{"formula": "V_O + 2H defect close to the orthorhombic HfO2(100)/amorphous SiO2 interface", "case": "at a depth of 0.7 Å in orthorhombic HfO2, measured from interface 1", "xc": "HSE", "remark": "one site in one model; shallow levels aren't counted; the passivant doesn't stay bonded at the defect; a charge that is stable in HSE06 wasn't tried in r2SCAN; its depth differs with its charge", "stable charge state with the Fermi level at the VBM of orthorhombic HfO2 [e]": 4, "stable charge state (EF at CBM of orthorhombic HfO2) [e]": -1}
{"formula": "intermetallic PtAl2", "sg": "Fm-3m, cubic", "case": "Cr diffusion via vacancies, substitutional on the Al site, paired with an Al vacancy, chemical potentials limited by the elemental phases or spontaneous vacancy formation, competing compounds neglected", "xc": "optB86b-vdW on r2SCAN geometries", "remark": "the same calculation in r2SCAN missed its lab check; diffusion in real samples may be far faster", "diffusion activation energy at the equilibrium vacancy concentration under Pt-rich conditions [eV]": 1.93, "diffusion activation energy at the equilibrium vacancy concentration under Al-rich conditions [eV]": 3.26}
{"formula": "initially clean Si(111)-(2×2) adatom–rest-atom surface after adsorption of 3.9 Br atoms per nm²", "case": "reaction HBr(g) → Br(surface) + 1/2 H2(g), lateral cell area of 1.53 nm²", "xc": "rev-vdW-DF2//r2SCAN+rVV10", "remark": "r2SCAN+rVV10 missed its lab check on metals", "ΔEr averaged over coverage from 0 to this value [eV]": -1.77}
{"formula": "fluorinated monoclinic HfO2(-111) surface at a F coverage of 18.3 nm⁻²", "case": "ligand transfer F* + HBr → Br* + HF, which hands Br to a top Hf atom (originally bonded to 5 F and 3 O), lateral cell area of 1.31 nm²", "xc": "ωB97M-V//r2SCAN+rVV10", "remark": "r2SCAN+rVV10 missed its lab check on barriers; a higher saddle may lie on the way; a lower path may exist; a surface atom is also pulled from its site; other bonds change too; the saddle covers only part of the step; the starting site has a lower form; the surface is metastable, as it has a lower form", "activation energy of the reverse reaction, measured from the adsorbed products [eV]": 0.56}
{"formula": "amorphous oxide of In and Zn in the atomic ratio 1:3", "case": "O atom (bonded to 1 In and 3 Zn; 2.99 Å from the defect) at an O vacancy holding one H (charge -1; as H on metal; the missing O was bonded to 1 In and 3 Zn; nearest metals In at 1.7 Å, Zn at 1.9 Å, Zn at 2.0 Å, Zn at 2.2 Å and Zn at 3.1 Å)", "xc": "HSE06 on r2SCAN geometries", "remark": "such values missed their lab check; a learned potential made the glass; it may ionize in a larger cell; metals trap two of the electrons, and in HSE06 such forms are almost never as stable as charge +1", "¹⁷O NMR quadrupolar coupling parameter C_Q [MHz]": -2.18}
{"formula": "monoclinic ZrO2", "sg": "P21/c, monoclinic", "case": "complex formed by substitutional N on the O site and substitutional N on the O site, charge +2, spin 1, on the O site with 3 Zr at a mean 2.09 Å and the O site with 3 Zr at a mean 2.09 Å, about C1 symmetry, nucleus: Zr with 6 O at 2.07 to 2.26 Å and 1 N at 2.28 Å, 2.28 Å from the atom with the most spin", "xc": "HSE", "remark": "the ground state is unsure; the isotropic part lacks core polarization", "⁹¹Zr anisotropic hyperfine coupling constant b (A∥ = a + 2b) [MHz]": -3.98}
{"formula": "ordered ZnSe0.25S0.75", "sg": "P-43m, cubic", "case": "interstitial Cr atom, ordered alloy", "xc": "r2SCAN with HSE06 band edges", "remark": "a lower state may be missing; such peaks were too low in GaN", "PL band maximum ħω_max for radiative capture of a CBM electron in charge state +2 [eV]": 1.51}
{"formula": "ferroelectric o-phase (Pca21) Hf0.5Zr0.5O2 (001) layer between two grounded O-terminated RuO2 (100) contacts", "case": "10 cation planes thick, ordered alloy, rutile RuO2 strained to fit the film, abrupt single-domain model, polarization counted from cubic fluorite, at the interface that the polarization points away from", "xc": "r2SCAN+rVV10", "remark": "not checked against measurements; the film reconstructed here", "areal density of O(film)–Ru(electrode) contacts [per nm²]": 7.6, "shortest contact distance between film O and electrode Ru atoms [Å]": 1.82, "average O(film)–Ru(electrode) contact distance [Å]": 1.91, "areal density of Hf(film)–O(electrode) contacts [per nm²]": 6.3, "shortest contact distance between film Hf and electrode O atoms [Å]": 2.12, "average Hf(film)–O(electrode) contact distance [Å]": 2.35}
{"formula": "SiH2I2 adsorbed on Si-terminated MnP-type RhSi(011) (axes b < a < c) precovered with 4.4 PF3 per nm²", "case": "simulation cell of 1.58 nm² in the surface plane", "xc": "RPBE//rev-vdW-DF2", "remark": "the same calculation in rev-vdW-DF2 missed its lab check on clean surfaces", "ΔE_ads (negative for stable adsorption) [eV]": 0.23}
{"formula": "W vacancy near the interface of a-HfO2 on single-layer WSe2", "case": "distance 3.2 Å from interface 2 into the WSe2 monolayer, site bonded to 6 Se atoms", "xc": "HSE06+D3(BJ)", "remark": "one site in one model; the carrier is trapped on other atoms nearby; this method missed its lab check; includes rebonding", "vertical charge transition level (0 → -1, at the charge-0 geometry) above the valence band edge of monolayer WSe2 [eV]": 0.52, "E_rel (q: 0 → -1, after the vertical transition) [eV]": 0.25, "vertical charge transition level (-1 → 0, at the charge--1 geometry) above the valence band edge of monolayer WSe2 [eV]": 0.06, "E_rel (q: -1 → 0, after the vertical transition) [eV]": 0.21, "ΔQ = (Σ mi ΔR_i²)^½ between charge states 0 and -1 [amu^½ Å]": 6.5}
{"formula": "Rh(CH2CHCH2)(CO)2 adsorbed on Al/Rh-terminated RhAl(110) precovered with 15.8 Rh per nm²", "case": "1.01 nm² cell", "xc": "r2SCAN+rVV10//rev-vdW-DF2", "remark": "the same calculation in rev-vdW-DF2 missed its lab check on clean surfaces; it may split as it lands", "ΔE_ads (negative for stable adsorption) [eV]": -4.23, "ΔE_ads relative to the clean surface (positive = weaker adsorption) [eV]": -0.90}
{"formula": "aqueous conversion of [Bi(C2H3N3)2(H2O)6]³⁺ (square antiprismatic, singlet, ligand bound by 2 ring N, protonated at ring N ×2) to [Bi(C2H3N3)2(H2O)5]³⁺ (pentagonal bipyramidal, singlet, ligand bound by 2 ring N, protonated at ring N ×2)", "case": "balanced by liquid water; ligand, in any protonation state: 1,2,4-triazole", "xc": "PBE0-D3(BJ)/SMD//B3LYP-D4 with no outer waters", "remark": "not checked against measurements", "change in standard Gibbs free energy at 25 °C [kJ mol⁻¹]": 5.5}